DFT results

formula & symmetry & system & functional & result \\
\hline
Ca$_{8}$La$_{4}$Ni$_{3}$Ti$_{6}$N$_{18}$ & C2/m, no. 12 & double counting: fixed, bands: pbesol, kelvin: 300 & PBEsol+DMFT at 300 K with a fixed double counting & proportion of states on the magnetic ions at the poorer edge of the DMFT band gap, defined as 0 if the gap is absent or set by a broad band 0.00 % \\
Sr$_{2}$Co$_{2}$ScN$_{3}$ & Pmc2$_{1}$, no. 26 & - & r2SCAN meta-GGA & atomic volume 16.6 Å^3/atom \\
Co$_{2}$NbSi & Cmcm, no. 63 & - & r2SCAN meta-GGA & calculated density 7.93 g/cm3; energy above the convex hull of competing phases 107 meV per atom; E$_{coh}$ 5.55 eV/atom; DOS at E$_{F}$ 0.40 per eV per atom \\
Al$_{3}$VO$_{6}$ & R3, no. 146 & - & r2SCAN+U & B$_{0}$ 246 GPa \\
Ta2VC2 & R-3m & - & r2SCAN meta-GGA & shear elastic modulus 172 GPa; Young modulus 427 GPa \\
Fe$_{5}$Ga$_{2}$O$_{10}$ & C2, no. 5 & - & r2SCAN+U & computed lowest direct bandgap 0.81 eV \\
Mg$_{4}$Si$_{2}$O$_{7}$(OH)$_{2}$·H$_{2}$O & Cm, no. 8 & - & r2SCAN+rVV10 & net spin moment 0.00 Bohr magnetons per atom \\
LiBH$_{4}$ & P4$_{2}$/n, no. 86 & - & r2SCAN meta-GGA & atomic volume 8.5 Å^3/atom \\
CuNi$_{2}$O$_{4}$ & C2/c, no. 15 & - & r2SCAN+U & largest site-resolved magnetic moment 1.65 μ_B; net magnetization 0.00 T; energy of the lowest non-ferromagnetic order relative to the ferromagnetic state -98 meV per magnetic atom \\
Ba$_{2}$Ru$_{2}$ZnSb$_{4}$ & I4/mmm, no. 139 & - & r2SCAN meta-GGA & net spin moment 0.00 Bohr magnetons per atom \\
CuRuO$_{3}$ & P2/m, no. 10 & - & r2SCAN meta-GGA & largest site-resolved magnetic moment 0.87 μ_B; net magnetization 0.00 T; abs((N_↑ − N_↓)/(N_↑ + N_↓)) at E$_{F}$ 0.00 % \\
YZn$_{2}$MoO$_{6}$ & P1, no. 1 & - & r2SCAN meta-GGA & formation energy per atom -2.28 eV/atom \\
Mg3(BO3)(CO3)(OH) & P21 & - & HSE06 hybrid DFT & bulk modulus calculated with the HSE06 hybrid functional 100 GPa; shear modulus (HSE06) 60 GPa; E (HSE06) 151 GPa; E/ρ 51.8 GPa cm³/g \\
VFe$_{2}$Ir & P4/mmm, no. 123 & - & r2SCAN meta-GGA & atomic volume 12.8 Å^3/atom \\
Ni2B & I4/mcm & - & r2SCAN meta-GGA & shear elastic modulus 113.7 GPa; Young modulus 300 GPa \\
KMnMoO4F & C2/c & - & r2SCAN meta-GGA & maximal altermagnetic spin-splitting energy 0.33 eV; average AM spin splitting 0.083 eV; stabilization energy of the best altermagnetic state over the best non-altermagnetic state 1.7 meV per magnetic atom \\
Si$_{2}$Sb$_{3}$ & P$\bar{3}$m1, no. 164 & - & r2SCAN+rVV10 & formation energy per atom 0.13 eV/atom \\
Au$_{4}$Cd$_{3}$Si & I4/mmm, no. 139 & - & r2SCAN+rVV10 & calculated density 12.33 g/cm3; E$_{coh}$ 2.99 eV/atom; DOS at E$_{F}$ 0.283 per eV per atom \\
TaMn$_{7}$Ni$_{8}$As$_{8}$ & Pm, no. 6 & - & r2SCAN meta-GGA & computed band gap 0.00 eV \\
HfNbWFe$_{3}$ & R3m, no. 160 & double counting: fixed, bands: r2scan, kelvin: 600 & r2SCAN+DMFT at 600 K with a fixed double counting & proportion of states on the magnetic ions at the poorer edge of the DMFT band gap, defined as 0 if the gap is absent or set by a broad band 0.00 % \\
FeSc$_{2}$TaS$_{6}$ & C2/m, no. 12 & - & r2SCAN+rVV10 & atomic volume 20.8 Å^3/atom \\
Rb$_{4}$MoS$_{5}$ & P2$_{1}$, no. 4 & - & r2SCAN meta-GGA & net spin moment 0.00 Bohr magnetons per atom \\
TaMnFe$_{3}$Ge & P6$_{3}$mc, no. 186 & (10$\bar{1}$1) surface & r2SCAN+rVV10 & surface formation energy 2.62 J/m^2 \\
Hf3TaSb4 & R3 & - & r2SCAN meta-GGA & B$_{0}$ 126 GPa \\
W5Si2 & I4/mmm & - & r2SCAN meta-GGA & atomic volume 14.9 Å^3/atom \\
FeNiGe & Cmcm, no. 63 & double counting: fixed, bands: r2scan, kelvin: 600 & r2SCAN+DMFT at 600 K with a fixed double counting, paramagnetic & band gap of the paramagnetic state from DMFT 0.0 eV; max. long-lived local moment m$_{z}$ (DMFT, PM phase) 1.66 μ_B \\
VRu$_{2}$B & P2$_{1}$/m, no. 11 & - & r2SCAN meta-GGA & calculated density 9.56 g/cm3; energy above the convex hull of competing phases 142 meV per atom; E$_{coh}$ 6.18 eV/atom; DOS at E$_{F}$ 0.59 per eV per atom \\
ZrNb2MnFe4 & R3m & - & r2SCAN meta-GGA & shear elastic modulus 82 GPa; Young modulus 207 GPa \\
Cs2KMnH6 & I4/mmm & - & r2SCAN meta-GGA & shear elastic modulus 13 GPa; Young modulus 32 GPa \\
Ca$_{3}$NbO$_{6}$ & P2$_{1}$, no. 4 & - & r2SCAN meta-GGA & atomic volume 13.3 Å^3/atom \\
Al$_{2}$C & P$\bar{3}$, no. 147 & - & r2SCAN meta-GGA & calculated density 2.89 g/cm3; energy above the convex hull of competing phases 65 meV per atom; E$_{coh}$ 5.04 eV/atom; DOS at E$_{F}$ 0.13 per eV per atom \\
Sr$_{9}$Ni$_{2}$Pd$_{19}$ & P$\bar{3}$m1, no. 164 & - & r2SCAN meta-GGA & shear elastic modulus 35 GPa; Young modulus 93 GPa \\